- Hg3BeS4 (I-42m, no. 121), Na-for-Hg substitution (Na_{Hg}): r2SCAN+rVV10, against HSE06's band edges defect's deepest level, from the nearer band edge 0.20 eV, defect's donor level, below the conduction-band bottom 1.21 eV, defect's acceptor level, above the valence-band top 0.20 eV
- AgSbTe2 (R-3m), (10-14) surface: r2SCAN+rVV10 work function 4.38 eV
- AgSbSO2F6 (P21/c, no. 14): r²SCAN density 4.03 g/cm³, energy above competing phases 1 meV/atom, cohesive energy 3.67 eV/atom
- MgFeGaO4(110) (Imma, no. 74), slab: large: the study of adsorption in HSE06+D4 (starting from r2SCAN's structures) adsorption energy of OH by HSE06+D4 -0.09 eV
- BiInSe(100) (Pnma, no. 62): r2SCAN+rVV10 semilocal ionisation energy 5.83 eV, semilocal electron affinity 4.99 eV
- Ge2SiO6 (Ibam, no. 72): r²SCAN depth of the self-trapped electron's level 2.36 eV, electron self-trapping energy 0.04 eV
- BiSb15Br48(010) (Cm, no. 8): r2SCAN+rVV10 surface energy 0.20 J/m²
- BaTbAgS3 (C2/m): HSE (remark: 4f levels left out) theoretical band gap 1.87 eV
- CaLa2GeO6 (P21/c, no. 14): r²SCAN density 6.14 g/cm³, energy above competing phases 43 meV/atom, cohesive energy 6.19 eV/atom
- arsenic dioxide (AsO2) (Pnma, no. 62): r2SCAN+D4 formation energy -1.28 eV per atom [observed: AsO2 (phase not stated): formation enthalpy = -1.269 eV/atom (298 K)]
- Ag2ZnGaF7 (Imma): HSE theoretical least direct gap 3.57 eV
- Cu2CdSiSeS3 (Cm, no. 8): HSE theoretical least direct gap 2.10 eV, theoretical band gap with spin-orbit coupling 2.08 eV, density 4.55 g/cm³, energy above competing phases 7 meV/atom
- UZrC2 (R-3m, no. 166): r²SCAN largest atomic moment 0.84 μB, magnetisation 0.00 T, size of the spin polarisation at Fermi level 0.00 %, lead of parallel spins over the best other order -21 meV per magnetic atom
- Ca32Ti7SnN32(1-11) (P1, no. 1): r²SCAN (remark: may be polar) surface energy 1.25 J/m²
- ScTeSe (Cmcm, no. 63): r2SCAN+rVV10 bulk modulus 49 GPa
- Pb5Bi2Te8 (P-3m1): HSE theoretical least direct gap 0.95 eV, theoretical band gap with spin-orbit coupling 0.00 eV
- Ba3Au3Zn2 (Cmcm): r²SCAN density 8.23 g/cm³, energy above competing phases 31 meV/atom, cohesive energy 3.02 eV/atom, states at Fermi level 0.65 per eV per atom
- Pd4SnAs (P21/m, no. 11): r²SCAN shear modulus 19 GPa, Young's modulus 55 GPa
- NdIrSi3(100) (I4mm, no. 107): r²SCAN work function 4.17 eV
- Nb7VSi8O32 (Cm, no. 8): r²SCAN formation energy -2.81 eV per atom
- Cd2GeSiP4 (I-4): r²SCAN volume 21.8 Å³ per atom
- MgNi2Sb(21-30) (P63/mmc, no. 194), spin polarisation off: r²SCAN surface energy 1.31 J/m²
- Sc2AsSe(10-12) (P63/mmc, no. 194): r²SCAN surface energy 1.10 J/m²
- V16OSe15 (Fmm2, no. 42): r²SCAN bulk modulus 86 GPa